Simulation summary

Crystal  Symmetry  Case  Theory  Remark  Quadrupole coupling eQVzz/h of ⁶⁹Ga [MHz]  Net spin on the atom (in its Voronoi cell) [electrons]
wurtzite GaN  P63mc  Ga on N's site, charge +3, spin 1/2, about Cs symmetry, nucleus: Ga with 3 N at 1.85 to 1.99 Å and 1 Ga at 2.39 Å, 2.39 Å from the atom with the most spin, mean of 2 alike  PBEsol on HSE06 geometries  this charge is never the stable one  70.6  0.058